Calculated properties

(001)-oriented m-ZrO2 (P21/c) between two molybdenum (110) electrodes shorted to each other, 8 cation planes thick, clamped to the polar phase's lattice, twofold axis a along the polar phase's long axis, bcc Mo strained to fit the film, abrupt single-domain model
functional: PBEsol on r2SCAN+rVV10 geometries
remark: not checked against measurements
change in the capacitor's total energy on going from the polar film to this phase: -21 meV per formula unit
part of the energy relative to the polar capacitor that comes from the two interfaces and the field: 0.24 J/m²

a shorted capacitor of tetragonal (P42/nmc) HfO2 (100) between Ti-ended TiN(111) electrodes, 8 cation planes thick, clamped to the polar phase's lattice, pseudocubic indices, fourfold axis in the plane along the polar phase's long axis, rock-salt TiN strained to fit the film, abrupt single-domain model
functional: r2SCAN+rVV10
remark: not checked against measurements
change in the capacitor's total energy on going from the polar film to this phase: 48 meV per formula unit
part of the energy relative to the polar capacitor that comes from the two interfaces and the field: -0.41 J/m²